Si-doped Σ9 (114)[1-10] symmetric tilt grain boundary in bcc Mo, A = 0.84 nm² per solute
functional: RPBE
remark: only its sign in r2SCAN was checked against measurements
Rice-Wang strengthening energy per solute atom (positive = strengthening, negative = embrittling), solute in its most stable site on either fracture surface: -0.45 eV